DFT results

* amorphous In-Ga-Zn-O (In:Ga:Zn = 3:2:1), O atom (bonded to 1 In and 2 Ga at 1.89 to 2.14 Å), quenched sample no. 3, free of defects: r²SCAN (remark: such values missed their lab check; a learned potential made the glass) C_Q(¹⁷O) 4.27 MHz, η (EFG) 0.21
* amorphous In-Zn oxide (In:Zn = 2:1), O atom (bonded to 3 In and 1 Zn; 3.89 Å from the defect) at an O vacancy holding one H (charge +1; as H on metal; the missing O was bonded to 4 In; nearest metals In at 1.9 Å, In at 2.1 Å, In at 2.4 Å, In at 2.6 Å and In at 3.3 Å): r²SCAN (remark: such values missed their lab check; a learned potential made the glass) C_Q(¹⁷O) 3.45 MHz, η (EFG) 0.30
* amorphous oxide of Ga and Zn in the atomic ratio 1:1, O atom (bonded to 4 Zn at 1.88 to 2.02 Å), quenched sample no. 5, free of defects: r²SCAN (remark: such values missed their lab check; a learned potential made the glass) C_Q(¹⁷O) 3.48 MHz, η (EFG) 0.28
* amorphous oxide of Ga and Zn in the atomic ratio 2:1, O atom (bonded to 3 Ga at 1.84 to 1.93 Å), quenched sample no. 8, free of defects: HSE06 on r²SCAN geometries (remark: such values missed their lab check; a learned potential made the glass) C_Q(¹⁷O) 5.37 MHz